When GaScIn2N4 (space group Cm) (+1% biaxial strain in the (100) plane) is calculated with r2SCAN meta-GGA, the E(ε) − E(0) is 3.146 meV per atom and the avg. in-plane stress (+ = tension) is 4.286 GPa.

When rock-salt gallium monotelluride (space group Fm$\bar{3}$m) ((001) plane strained biaxially by +0.75%) is calculated with PET-MAD-S 1.6 (machine-learned potential), the E(ε) − E(0) is 0.860 meV per atom and the avg. in-plane stress (+ = tension) is 0.750 GPa.

We ran DFT (PBEsol) on Cs2CaCl2I2 (space group I4/mmm) (-1.5% uniaxial strain along [100]) and found that its E(ε) − E(0) is 0.989 meV per atom and its uniaxial tensile stress (negative in compression) is -0.548 GPa.

When Ag$_{2}$TeI$_{4}$ (space group I4/m) ((100)-plane biaxial strain: +1.6%, cell clamped out of plane) is calculated with DFT (PBEsol), the E(ε) − E(0) is 1.608 meV per atom and the avg. in-plane stress (+ = tension) is 0.440 GPa.

When BaSeBr (space group Immm) (uniaxially strained by -3% along [010]) is calculated with r2SCAN meta-GGA, the E(ε) − E(0) is 2.460 meV per atom and the uniaxial tensile stress (negative in compression) is -0.729 GPa.

When ordered ZnS$_{0.6}$Te$_{0.4}$ (space group C2) (uniaxially strained by +3% along [010]) is calculated with DFT-LDA, the E(ε) − E(0) is 3.507 meV per atom and the uniaxial tensile stress (negative in compression) is 1.776 GPa.

When In$_{2}$Al$_{3}$PAs$_{4}$ (space group I$\bar{4}$m2) (strained +1.2% in shear between [001] and [100]) is calculated with DFT (PBEsol), the E(ε) − E(0) is 0.483 meV per atom and the tangential stress is 0.532 GPa.

When LuZnPO (space group R$\bar{3}$m) (uniaxially strained by -2.4% along [1$\bar{1}$00]) is calculated with DFT (PBEsol), the E(ε) − E(0) is 4.635 meV per atom and the uniaxial tensile stress (negative in compression) is -4.011 GPa.

We ran WC on BaHBrCl (space group Pm) ((001) plane strained biaxially by +1%) and found that its E(ε) − E(0) is 0.776 meV per atom and its avg. in-plane stress (+ = tension) is 0.412 GPa.

When TiIrZnAl (space group F$\bar{4}$3m) (uniaxially strained by -1% along [111]) is calculated with DFT (PBEsol), the E(ε) − E(0) is 1.471 meV per atom and the uniaxial tensile stress (negative in compression) is -3.090 GPa.

When Cs$_{2}$PtF$_{4}$Cl$_{2}$ (space group I4/mmm) (uniaxially strained by -2% along [001]) is calculated with r2SCAN meta-GGA, the E(ε) − E(0) is 0.602 meV per atom and the uniaxial tensile stress (negative in compression) is -0.437 GPa.

We ran PBEsol+D3(BJ) on silver thioaluminate (space group P3m1) (strained +3.38% in shear between [0001] and [11$\bar{2}$0]) and found that its E(ε) − E(0) is 0.823 meV per atom and its tangential stress is 0.453 GPa.

When Ta2O5 (space group C2/m) (+2% biaxial strain in the (100) plane, other dimensions held) is calculated with r2SCAN meta-GGA, the E(ε) − E(0) is 8.894 meV per atom and the avg. in-plane stress (+ = tension) is 3.951 GPa.

When KAgSe (space group P4/nmm) (+5.4% shear strain between [001] and [110]) is calculated with PET-OMAD-S (machine-learned potential), the E(ε) − E(0) is 2.948 meV per atom and the tangential stress is 0.694 GPa.

When rock-salt zirconium(III) nitride (space group Fm$\bar{3}$m) ((111)-plane biaxial strain: +3%, cell clamped out of plane) is calculated with PET-OMat-S (machine-learned potential), the E(ε) − E(0) is 34.65 meV per atom and the avg. in-plane stress (+ = tension) is 14.39 GPa.

We ran r2SCAN+rVV10 on SrPdH4 (space group Immm) (+4.5% shear strain between [001] and [100]) and found that its E(ε) − E(0) is 0.880 meV per atom and its tangential stress is 0.513 GPa.

We ran r2SCAN meta-GGA on CsH2N (space group Cm) (-1% biaxial strain in the (100) plane) and found that its E(ε) − E(0) is 0.238 meV per atom and its avg. in-plane stress (+ = tension) is -0.210 GPa.

We ran r2SCAN meta-GGA on zinc-blende beryllium telluride (-2.25% strain along [110], no Poisson relaxation) and found that its E(ε) − E(0) is 4.624 meV per atom and its uniaxial tensile stress (negative in compression) is -2.941 GPa.

We ran EAM (force field) on Ta$_{4}$Au (space group Fmmm) ((010) plane strained biaxially by -2%) (remark: doubtful: it relaxed to a cell whose proportions differ from the given one's by over 8%) and found that its E(ε) − E(0) is 12.38 meV per atom and its avg. in-plane stress (+ = tension) is -5.634 GPa.

We ran rev-vdW-DF2 on ScRhTe (space group F-43m) (+1.5% biaxial strain in the (001) plane) and found that its E(ε) − E(0) is 4.883 meV per atom and its avg. in-plane stress (+ = tension) is 2.448 GPa.

We ran DFT (PBEsol) on indium orthotantalate (space group Cmmm) (strained +3% in shear between [010] and [100]) and found that its E(ε) − E(0) is 0.918 meV per atom and its tangential stress is 0.799 GPa.

When Li$_{2}$ThSnSe$_{4}$ (space group P2/m) ((001)-plane biaxial strain: -3%, cell clamped out of plane) is calculated with r2SCAN meta-GGA, the E(ε) − E(0) is 13.75 meV per atom and the avg. in-plane stress (+ = tension) is -3.128 GPa.

When scheelite-type barium molybdate(VI) ((001)-plane biaxial strain: +1.5%, cell clamped out of plane) is calculated with r2SCAN meta-GGA, the E(ε) − E(0) is 3.427 meV per atom and the avg. in-plane stress (+ = tension) is 2.096 GPa.

We ran PET-OMAD-S (machine-learned potential) on delafossite AgAlO2 (space group R-3m) (+2.4% biaxial strain in the (10-10) plane) and found that its E(ε) − E(0) is 15.17 meV per atom and its avg. in-plane stress (+ = tension) is 8.701 GPa.

We ran r2SCAN+D3(BJ) on SiN2 (space group Pa-3) (-2% uniaxial strain along [111]) and found that its E(ε) − E(0) is 8.283 meV per atom and its uniaxial tensile stress (negative in compression) is -18.50 GPa.

When KNa$_{2}$BiBr$_{6}$ (space group R3) ((0001) plane strained biaxially by +1.6%) is calculated with MACE-MPA-0 (machine-learned potential), the E(ε) − E(0) is 1.285 meV per atom and the avg. in-plane stress (+ = tension) is 0.365 GPa.

We ran CHGNet 0.3.0 (machine-learned potential) on LaCuSnS$_{3}$ (space group P2$_{1}$/m) ((001)-plane biaxial strain: +2%, cell clamped out of plane) and found that its E(ε) − E(0) is 3.608 meV per atom and its avg. in-plane stress (+ = tension) is 1.126 GPa.

We ran r2SCAN meta-GGA on CsK$_{3}$AuCl$_{3}$ (space group Pm$\bar{3}$m) ((111)-plane biaxial strain: +3%, cell clamped out of plane) and found that its E(ε) − E(0) is 6.480 meV per atom and its avg. in-plane stress (+ = tension) is 0.890 GPa.

We ran DFT (PBEsol) on MgBiO$_{3}$ (space group R$\bar{3}$) ((10$\bar{1}$0) plane strained biaxially by -1%) and found that its E(ε) − E(0) is 1.933 meV per atom and its avg. in-plane stress (+ = tension) is -2.300 GPa.

We ran BEEF-vdW on CuNiGe$_{3}$O$_{8}$ (space group Cm) ((100)-plane biaxial strain: -2.25%, cell clamped out of plane) (remark: doubtful) and found that its E(ε) − E(0) is 29.81 meV per atom and its avg. in-plane stress (+ = tension) is -10.13 GPa.

When zinc-blende BP (space group F-43m) (-1% biaxial strain in the (110) plane) is calculated with TM, the E(ε) − E(0) is 3.360 meV per atom and the avg. in-plane stress (+ = tension) is -4.622 GPa.

We ran optB88-vdW on ordered Ba$_{0.25}$Sr$_{0.75}$O (space group Pm$\bar{3}$m) ((001) plane strained biaxially by +1%) and found that its E(ε) − E(0) is 2.081 meV per atom and its avg. in-plane stress (+ = tension) is 1.713 GPa.